First-principles data

crystal, space group, method, phonon-limited resistivity at 300 K along the best direction [μΩ cm], ratio of the highest to the lowest resistivity by direction, phonon-limited resistivity at 77 K by Ziman's formula [μΩ cm], rise of the phonon-limited resistivity with temperature at 300 K [% per K], Drude lifetime of the electrons at 300 K [fs], plasma energy in PBEsol [eV]
Ca2Zn2I, "P63/mmc, #194", PBEsol, 20.86, 19.29, 5.64, 0.35, 12.4, 3.59